PET-OMAD-S (machine-learned potential) predicts that Na2La2Si3O10 in I4/mmm (biaxial ε∥ = -0.8%, (001) plane) has a strain energy per atom of 2.112 meV/atom and a mean in-plane stress σ∥ (positive = tensile) of -2.943 GPa.

GFN1-xTB (tight binding) gives Ge5Si in P3m1 (biaxial ε∥ = +1%, (0001) plane) a strain energy per atom of 2.005 meV/atom and a mean in-plane stress σ∥ (positive = tensile) of 1.326 GPa.

DFT (PBE) gives NaLiTaNbO6 in R3 (+3% biaxial strain in the (11-20) plane) a strain energy per atom of 10.68 meV/atom and a mean in-plane stress σ∥ (positive = tensile) of 4.719 GPa.

r2SCAN meta-GGA predicts that In2AlSb2As in P3m1 (biaxial ε∥ = +2.4%, (0001) plane) has a strain energy per atom of 11.62 meV/atom and a mean in-plane stress σ∥ (positive = tensile) of 2.419 GPa.

PBEsol+D3(BJ) predicts that 4H-SiC (biaxial ε∥ = -0.8%, (0001) plane) has a strain energy per atom of 2.514 meV/atom and a mean in-plane stress σ∥ (positive = tensile) of -5.006 GPa.

MACE-MPA-0 (machine-learned potential) gives NiCuAl2 in P4/mmm (under biaxial strain of +2% in the (001) plane, other dimensions fixed) a strain energy per atom of 8.927 meV/atom and a mean in-plane stress σ∥ (positive = tensile) of 5.380 GPa.

GFN1-xTB (tight binding) predicts that beta-Ga2O3 in C2/m (+2% biaxial strain in the (100) plane, other dimensions held) has a strain energy per atom of 6.622 meV/atom and a mean in-plane stress σ∥ (positive = tensile) of 4.448 GPa.

DFT (PBE) predicts that In2PAs in P-4m2 (biaxial ε∥ = +3%, (001) plane) has a strain energy per atom of 10.42 meV/atom and a mean in-plane stress σ∥ (positive = tensile) of 2.054 GPa.

MACE-MPA-0 (machine-learned potential) gives LaLuTaNbO8 in P2 (biaxial ε∥ = -1%, (010) plane) a strain energy per atom of 2.345 meV/atom and a mean in-plane stress σ∥ (positive = tensile) of -2.862 GPa.

PET-OMAD-S (machine-learned potential) predicts that WTiO4 in Cmmm ([100] axis strained uniaxially by +3%) has a strain energy per atom of 14.51 meV/atom and a uniaxial stress (tension positive) of 14.27 GPa.

DFT (PBEsol) predicts that GeSi2O6 in C2 (biaxial ε∥ = +1%, (001) plane) has a strain energy per atom of 0.297 meV/atom and a mean in-plane stress σ∥ (positive = tensile) of 0.719 GPa.

DFT (PBEsol) gives a free-standing 2D crystal of Sn2PtS2Se4 (both in-plane lattice constants changed by +0.8%) a strain energy per atom of 1.212 meV/atom and an average in-plane stress σ2D (+ tensile, − compressive) of 0.702 N/m.

SevenNet-0 (machine-learned potential) predicts that Cs4SnGeBr12 in R-3m (under +2.25% shear between [1-100] and [0001]) has a strain energy per atom of 0.136 meV/atom and a τ of 0.050 GPa.

MACE-MPA-0+D3(BJ) (machine-learned potential) gives tetragonal Zn3P2 (-3% strain along [110], no Poisson relaxation) a strain energy per atom of 5.330 meV/atom and a uniaxial stress (tension positive) of -3.217 GPa.

non-SCC DFTB (tight binding) predicts that alpha-quartz SiO2 in P3221 (-3% biaxial strain in the (0001) plane, other dimensions held) has a strain energy per atom of 5.671 meV/atom and a mean in-plane stress σ∥ (positive = tensile) of -2.642 GPa.

GFN1-xTB (tight binding) predicts that Co3NiSi4 in R3 ([0001] axis strained uniaxially by +1.2%) has a strain energy per atom of 0.597 meV/atom and a uniaxial stress (tension positive) of 1.354 GPa.